Calculated properties

r²SCAN run on lanthanum niobium oxide (La2NbO4) (P2/m, #10) finished: mean atomic volume = 16.0 Å³/atom
r²SCAN run on Sc2ZrO5 (Cc) finished: formation energy = -3.75 eV per atom
r²SCAN run on BaCaGe2O6 (P-1, #2), spin-unpolarized finished: ρ_calc = 4.56 g/cm³, E_coh per atom = 5.37 eV per atom
r²SCAN run on Fe3Co2Al8 (I-43m), (110) surface finished: specific surface energy = 1.52 J m-2
r²SCAN+rVV10 run on Ta2MnCo3 (P63/mmc), (10-10) surface finished: specific surface energy = 3.36 J m-2
r²SCAN run on Zr6MnRu3Al2O2(10-11) slab (R-3m, #166) finished: specific surface energy = 1.98 J m-2
r²SCAN run on KBrO3 (R3m) finished: ρ_calc = 3.28 g/cm³, E_coh per atom = 2.81 eV per atom [experiment: density 3.27 g/cm³]
r²SCAN run on calcium yttrium silver oxide (CaY2Ag2O5) (R-3m, #166) finished: net magnetization = 0.00 μB/atom
r²SCAN run on Co-Pt-Be-Ga compound Co2Pt8Be7Ga3 (Pmmm, #47) finished: shear modulus μ = 74 GPa, Young modulus = 199 GPa
r²SCAN+rVV10 run on bismuth magnesium telluride (Bi2Mg10Te7) (P2_1, #4) finished: ρ_calc = 4.17 g/cm³, signed distance to the hull of all other phases (positive above) = 52 meV atom⁻¹, E_coh per atom = 2.93 eV per atom
r²SCAN run on LaFe4Si2 (R-3m) finished: ρ_calc = 6.29 g/cm³, signed distance to the hull of all other phases (positive above) = -21 meV atom⁻¹, E_coh per atom = 4.97 eV per atom, DOS at the Fermi level = 0.36 per eV per atom
r²SCAN run on palladium tin germanide (PdSnGe) (Pmn2_1, #31) finished: formation energy = -0.21 eV per atom
r²SCAN+rVV10 run on V2O5 (vanadium pentoxide) (C2/m, #12) finished: ρ_calc = 3.36 g/cm³, signed distance to the hull of all other phases (positive above) = 52 meV atom⁻¹, E_coh per atom = 5.87 eV per atom [experiment: V2O5 (Pmmn): cohesive energy 5.56 eV per atom; V2O5 (shcherbinaite, Pmmn): density 3.36 g/cm³ (synthetic)]
r²SCAN+U+rVV10 run on ZnSbF6 (P-1, #2), spin-unpolarized finished: formation energy = -2.50 eV per atom
PBEsol run on lithium iron nitride (Li2FeN2) (Ibam, #72), (141) slab finished: WF = 3.46 eV
the RPA on formation and cohesion (on r²SCAN's orbitals) run on TiAs (titanium arsenide) (P6_3/mmc, #194) (remark: from hcp Ti) finished: RPA-calculated E_form = -0.95 eV per atom
r²SCAN run on Pt3HgCd2 (Cmcm) finished: computed E_gap = 0.00 eV
r²SCAN+DMFT at 600 K with a fixed double counting run on W-Mn-Ir compound WMnIr2 (Pmm2, #25), double counting: fixed, bands: r2scan, kelvin: 600 finished: proportion of states on the magnetic ions at the poorer edge of the DMFT band gap, defined as 0 if the gap is absent or set by a broad band = 0.00 %
r²SCAN+U run on zinc chromium oxide (ZnCrO3) (P-1, #2) finished: largest site-resolved magnetic moment = 1.70 μB, magnetisation μ0M = 0.47 T, magnetic energy difference ΔE = E_other − EFM (lowest-energy other order) = 13 meV per magnetic atom
r²SCAN run on In2B (P21/m) finished: mean atomic volume = 21.8 Å³/atom
r²SCAN run on Ti-Mo-Cr compound Ti2MoCr (C2/m, #12) finished: ρ_calc = 6.46 g/cm³, signed distance to the hull of all other phases (positive above) = 29 meV atom⁻¹, E_coh per atom = 4.66 eV per atom, DOS at the Fermi level = 0.79 per eV per atom
r²SCAN run on BeB2O4 (Cc) finished: bulk modulus B0 = 245 GPa
r²SCAN+U run on thulium chromium oxide (Tm2Cr2O7) (I4_1/a, #88) finished: shear modulus μ = 104 GPa, Young modulus = 270 GPa
r²SCAN run on magnesium cadmium zinc oxide (MgCdZnO3) (Cm, #8) finished: mean atomic volume = 10.7 Å³/atom